| formula | symmetry | case | theory | remark | result |
|---|---|---|---|---|---|
| tetragonal CuHg2AlS4 | I-4 | - | DD-RSH-CAM with spin-orbit coupling | - | calculated band gap 1.8 eV |
| TiAl3-type Pd3In | - | (112) surface plane | r²SCAN | on (112), O next to In and Pd, H to Pd | energy of H2O's fragments side by side in r2SCAN -0.21 eV |
| tetragonal KClF4 | I4/mcm | - | G0W0 from r2SCAN | - | calculated band gap by G0W0 8.06 eV |
| monoclinic Hf2Ni6Pt | C2/m | (111) surface plane, no spin | r²SCAN | - | surface energy 2.4 J/m2 |